- SiO₂ in non-crystalline form, one Kr atom, at one cell's limiting aperture, a ring window of 7 Si and 7 O atoms, centered 2.11 Å from the closest atom of the undeformed glass, nearest contact Kr–O 2.77 Å: r²SCAN on r²SCAN+rVV10 geometries (remark: not checked against measurements; a learned potential made the glass) percolation barrier for permeation through the glass, measured from the free gas 1.75 eV, diffusion barrier (highest point on the lowest-barrier path through the glass, relative to the lowest-energy site) 1.74 eV